First-principles data

Fe5Ni (Cmmm) | GGA-PBE | spin polarization near the Fermi level: -59.04 % | highest spin moment of any atom: 2.684 μB | G_VRH: 72.78 GPa | polycrystalline Young's modulus (Hill): 192.2 GPa | Poisson's ratio (Hill): 0.320 | longitudinal wave velocity of the polycrystalline aggregate: 5.866 km s⁻¹
CrPd₃Co₂O₆ (chromium palladium cobalt oxide) (C2/m), (010) facet, 4.3 Å thick film | GGA-PBEsol | spin polarization near the Fermi level: -17.02 % | highest spin moment of any atom: 1.881 μB
L12 FeNi₃ (Pm3̄m), (111) facet, 6.0 Å thick film | GGA-PBE (remark: doubtful) | spin polarization near the Fermi level: -60.61 %
Pt-Ni-Cu compound PtNiCu₂ (Cm), (010) facet, 5.3 Å thick film | GGA-PBEsol (remark: doubtful) | spin polarization near the Fermi level: -64.78 %
BaFe2OS2 (Pmmn), (100) surface, 7.7 Å film | GGA-PBEsol (remark: doubtful) | spin polarization near the Fermi level: -9.04 %
hexagonal iron monoselenide (P6₃/mmc), (112̄0) facet, 5.7 Å thick film | GGA-PBE | spin polarization near the Fermi level: -35.28 % | highest spin moment of any atom: 2.280 μB
Ce₂BiO₂ (cerium bismuth oxide) (I4/mmm) | GGA-PBEsol | spin polarization near the Fermi level: 89.21 % | highest spin moment of any atom: 0.536 μB
Rh-Co compound RhCo₂ (P3m1), nickel substitutional on rhodium (site 2 of 4), doped with 25% nickel | GGA-PBEsol | spin polarization near the Fermi level: -28.18 % | highest spin moment of any atom: 1.805 μB
Ti-Co compound TiCo (Pm3̄m), (110) facet, 6.2 Å thick film | GGA-PBEsol (remark: doubtful) | spin polarization near the Fermi level: 0.72 %
Fe-Co-Pt-Ni compound FeCoPtNi (P4mm), (110) facet, 5.5 Å thick film | LDA | spin polarization near the Fermi level: -63.18 %
MnVO₃ (manganese vanadium oxide) (R3c) | GGA-PBEsol | spin polarization near the Fermi level: 50.90 % | highest spin moment of any atom: 3.881 μB
Mn-Fe-Pt-Co compound MnFePtCo (P4mm), (110) facet, 8.2 Å thick film | GGA-PBE | spin polarization near the Fermi level: -37.80 % | highest spin moment of any atom: 3.807 μB